| crystal | symmetry | system | theory | result |
|---|---|---|---|---|
| Ti5Te4 | I4/m | substitutional cobalt on the titanium site (12-fold site), doped with 10% cobalt | r²SCAN | electronic DOS in a window of about ±0.4 eV centered on the Fermi energy 0.664 states/eV per atom |
| Nb3Fe | P4/mmm | - | PBEsol | electronic DOS in a window of about ±0.4 eV centered on the Fermi energy 0.856 states/eV per atom; spin polarization ratio near the Fermi energy 7.74 % |
| Ca2Au3InGa4 | P-4m2 | substitutional cadmium on the gallium site (site 1 of 3), doped with 25% cadmium | HSE06 | electronic DOS in a window of about ±0.4 eV centered on the Fermi energy 0.357 states/eV per atom |
| NiSeS | P213 | - | optB88-vdW | electronic DOS in a window of about ±0.4 eV centered on the Fermi energy 0.695 states/eV per atom |